Q: What does HISS give for a Ge vacancy near the SiO2/Si0.5Ge0.5(001) interface (Si0.5Ge0.5 strained to Si) (6.2 Å into Si0.5Ge0.5 from interface 2, local environment 2 Ge + 2 Si) (remark: one site in one model; not converged with the cell's size; the same calculation in HSE06 missed its lab check)?
A: The energy of the 0/-1 transition level relative to the valence-band edge of Si0.5Ge0.5 is 0.38 eV and the energy of the -1/-2 transition level relative to the valence-band edge of Si0.5Ge0.5 is 0.70 eV.

Task: estimate the RPBE//rev-vdW-DF2 result for Ni(CH2CHCH2)Cp adsorbed on Al/Ni-terminated NiAl(110) precovered with 12.8 Al per nm² (simulation cell of 0.94 nm² in the surface plane) (remark: the same calculation in rev-vdW-DF2 missed its lab check on clean surfaces).
Answer: formation energy referenced to the Ni(allyl)Cp molecule in the gas phase -0.61 eV

Task: estimate the r2SCAN+rVV10 result for polar orthorhombic (Pca21) ZrO2 ((101) film at -1% biaxial strain, uniform polarization reversal with oxygen crossing the cation planes, through Pbcm).
Answer: V/N_cation at the transition state 32.96 Å3 and calculated E_gap (at the transition state) 4.50 eV

Task: estimate the HISS result for a near-interfacial V_Si center in a HfSiO4-on-Si(001) stack (4.6 Å inside the Si from Si/HfSiO4 interface 1 (top (001) face of Si), site with 4 bonds to Si) (remark: one site in one model; a nearby site is lower; a lower state of another sort isn't counted; not converged with the cell's size; the same calculation in HSE06 missed its lab check).
Answer: energy of the +1/0 charge transition level above the valence-band maximum of silicon 0.28 eV, energy of the 0/-1 charge transition level above the valence-band maximum of silicon 1.00 eV and energy of the -1/-2 charge transition level above the valence-band maximum of silicon 1.40 eV

Task: estimate the RPBE-D3//r2SCAN+rVV10 result for EtOH adsorbed on Si(100)-(2×1), with one Br on each dimer atom (molecularly adsorbed at 0.85 per nm²) (remark: not checked against measurements).
Answer: adsorbate binding energy E_b (more negative = stronger binding) -0.27 eV

Task: estimate the HSE06 ΔSCF on r2SCAN+rVV10 geometries result for a C atom (bonded to H, 2 C and Mg; one of 7 alike) of intact adsorbed MgCp2 on bare GaAs(110) surface (θ = 0.74 nm⁻²) (remark: its lab check passed, but had no case like this; partly dissociated, with a bond stretched by over 18%).
Answer: C 1s core ionization energy (relative to the vacuum level of the surface with no adsorbate, calibrated using one experimental peak) 289.02 eV

Task: estimate the r2SCAN+rVV10 result for a surface Al atom (bonded to 3 N; 2.1 Å below the adsorbate-free surface's top heavy atom) beside intact adsorbed AlMe3 on partially F-terminated AlN(0001) (three F to every four top Al atoms) (θ = 1.00 nm⁻²) (remark: the slab has an unscreened polarization field; a bond of the surface opens).
Answer: min. Al-N bond distance 1.82 Å and max. Al-N bond distance 1.83 Å

Task: estimate the r2SCAN+rVV10 result for the band of the antisymmetric N-H stretch of NH2 bonded to Hf (one mode per cell) at the reacting site after the step O-HfI3* + NH3 → O-HfI2(NH2)* + HI (earlier: HfI4 binds at O-H and loses I as HI) on α-cristobalite SiO2(101) with 4.9 single silanols per nm² (1.6 nm² cell) (remark: the product may have lower forms).
Answer: d_avg of the bonds involved in the stretching mode 1.015 Å and Cartesian spring constant between the bonded atoms along the internuclear axis 41.1 eV/Å²

Task: estimate the ωB97M-V/SMD//B3LYP-D4 with 12 explicit outer waters result for the formation of [Zn(C2H8N2)3]²⁺ from [Zn(C2H8N2)2(H2O)2]²⁺ and C2H8N2 with release of 2 H2O in aqueous solution (ligand, in any protonation state: ethylenediamine) (remark: this method missed its lab check; the method's mean absolute error on like measurements is 2.5 log units; a structure keeps a stray imaginary mode).
Answer: log stability constant (log₁₀ K) at 25 °C 3.3 and ΔG° of reaction at 25 °C -18.9 kJ mol⁻¹

Task: estimate the HSE06 ΔSCF on r2SCAN+rVV10 geometries result for a surface Hf atom (bonded to 6 O, and to F of the adsorbate; 1.2 Å below the adsorbate-free surface's top heavy atom) beside reacted MoF6 (split into F4Mo (on Hf and O) and 2 × F (on Hf)) on HfO2(001) (monoclinic, clean surface) (θ = 0.95 nm⁻²) (remark: its lab check passed, but had no case like this; the surface is metastable, as it has a lower form; its calibration, in a metal, may not carry over; other products may be lower; less sure for a transition metal in a compound).
Answer: Hf 4f7/2 core ionization energy (relative to the vacuum level of the surface with no adsorbate, calibrated using one experimental peak) 22.54 eV

Q: What does DD-r2SCAN give for interstitial Ir in alpha-Al2O3 (space group R-3c) (in its lowest form at each charge) (remark: not checked against measurements)?
A: The (+1/+2) thermodynamic transition level above the valence band edge is 5.81 eV, the pressure derivative of the (+2/+1) level position above the valence-band maximum is 7 meV/GPa and the shift per unit pressure of the (+2/+1) trap depth measured from the conduction band edge, E_C − E_T is 43 meV/GPa.

Task: estimate the DD-RSH-CAM result for Er on Pb's site in Pb2ZrTiO6 (space group R3m) (on the 3a site with 9 O neighbours at a mean 2.77 Å).
Answer: nearest-neighbor Er-O distance (charge state +1) 2.22 Å, Er dopant offset from the lattice site at q = +1 0.46 Å, nearest-neighbor Er-O distance (charge state 0) 2.26 Å and Er dopant offset from the lattice site at q = 0 0.52 Å

Task: estimate the r²SCAN result for a Zn atom (bonded to 4 O; 3.21 Å from the defect) at an O vacancy (charge 0; the missing O was bonded to 1 Ga and 3 Zn; nearest metals Zn at 1.7 Å, Zn at 1.8 Å, Zn at 1.9 Å, Ga at 3.0 Å and Zn at 3.2 Å) in amorphous oxide of Ga and Zn in the atomic ratio 1:2 (remark: not checked against measurements; a learned potential made the glass; includes a lasting rearrangement of the glass; with the core hole its sign may differ).
Answer: initial-state Zn 1s binding energy relative to the average for zinc in the defect-free film 0.30 eV and initial-state chemical shift of the Zn 1s XPS binding energy from the same atom's defect-free value -0.04 eV

Task: estimate the GGA-PBEsol result for a Mg_B-N_B pair in h-BN (space group P63/mmc, #194) (q = +2, C1, experimental lattice constants).
Answer: shortest N–N bond length at the defect 1.279 Å

Q: What does DD-RSH-CAM give for Gd on Y's site in rhombohedral YOF (space group R-3m) (remark: this charge state isn't settled)?
A: The Gd dopant offset from the lattice site at q = +2 is 0.08 Å.

Q: What does rev-vdW-DF2//r2SCAN+rVV10 give for the reaction CH3* + H* → CH4(g) (recombinative desorption) at two top atoms that face each other across a trough (In-CH3 and Sb-H) on InSb (110) surface, otherwise clean (1.80 nm² slab cell) (remark: r2SCAN+rVV10 missed its lab check on barriers)?
A: The energy barrier is 0.79 eV and the backward barrier from the adsorbed products is 2.01 eV.

Task: estimate the RPBE result for Al at the Σ = 5 (210)[001] symmetric tilt grain boundary in bcc W (segregant areal density 1.11 nm^-2) (remark: the same calculation in r2SCAN missed its lab check).
Answer: segregation energy at the most favorable segregation site, referenced to the lowest-energy bulk W site (negative means segregation is favorable) -0.82 eV

Task: estimate the r2SCAN+rVV10 result for the P21/c monoclinic phase of HfO2 with Pr dopants at 18.8% of cation sites and charge-neutralizing O vacancies at 4.69% of sites (fully relaxed Hf26Pr6O61 supercell, one special quasi-random structure).
Answer: Bader charge of Pr (average) 2.21 e, Bader charge of Hf (average) 2.70 e and Bader charge of O (average) -1.37 e

Q: What does r2SCAN on HSE06 geometries give for Si on C's site next to a vacancy of C in C (space group Fd-3m) (charge -1, spin 1/2, about C2h symmetry, nucleus: Si with 6 C at 1.95 to 1.98 Å, part of the defect, 1.98 Å from the atom with the most spin)?
A: The spin density integrated over the atom's Voronoi cell is 0.015 electrons.

Task: estimate the r2SCAN on HSE06 geometries result for the Cr_La defect in A-type La2O3 (charge -1, spin 2, about C1 symmetry, nucleus: La with 7 O at 2.34 to 2.96 Å, 3.98 Å from the atom with the most spin).
Answer: spin density integrated over the atom's Voronoi cell 0.004 electrons

Task: estimate the r2SCAN+rVV10 result for the reaction Ta-N + HCl → Ta-Cl + H-N of one molecule with one Ta-N bond in Ta3N5 (amorphous) (in the product formed at one 1.92 Å bond chosen for its low-lying saddle point, between the attacked Ta (bonded to 5 N) and the leaving N (bonded to 3 Ta, at 104° and 141° to the bond)) (remark: a learned potential made the glass; other bonds change too; the molecule falls apart with no barrier; the attacked bond doesn't fully break).
Answer: Ta–N distance for the scissile bond (attacked to departing atom) 2.02 Å, distance from the molecule-derived Cl to the attacked Ta site 2.62 Å, interatomic distance between the reacting molecule's Cl and the migrating H 3.82 Å and interatomic distance between the departing N and the migrating H 1.03 Å

Task: estimate the RPBE at r2SCAN's lattice result for a Cl_Te-P_Te pair in cadmium telluride CdTe (charge 0, Cs symmetry, local vibrational mode: the 3rd highest of 4, mainly a stretch of Cd-P).
Answer: harmonic vibrational frequency (64-site supercell, single k-point) 285 1/cm

Task: estimate the G0W0@ωB97X-D3(BJ)//ωB97X-D3(BJ) result for gaseous Zr(NMe2)3(SMe) (name: tris(dimethylamido)(methanethiolato)zirconium) (remark: not checked against measurements).
Answer: ionization energy of occupied level 7, counted from the highest, degenerate levels grouped 11.2 eV, ionization energy of occupied level 8, counted from the highest, degenerate levels grouped 11.8 eV, ionization energy of occupied level 9, counted from the highest, degenerate levels grouped 13.1 eV, ionization energy of occupied level 10, counted from the highest, degenerate levels grouped 13.8 eV, ionization energy of occupied level 11, counted from the highest, degenerate levels grouped 14.3 eV and ionization energy of occupied level 12, counted from the highest, degenerate levels grouped 15.0 eV

Q: What does rev-vdW-DF2 give for the reaction Rh(C2H4)2(acac)* → Rh(C2H4)(acac)* + C2H4* on Rh(211) precovered with 11.2 H per nm² (1.78 nm² cell, acac: acetylacetonate) (remark: this method missed its lab check on clean surfaces' barriers; DFT didn't follow the whole path)?
A: The E_TS − E_IS, with the adsorbed reactant as initial state is 0.18 eV and the transition-state energy referenced to the vapor-phase reactant is -1.81 eV.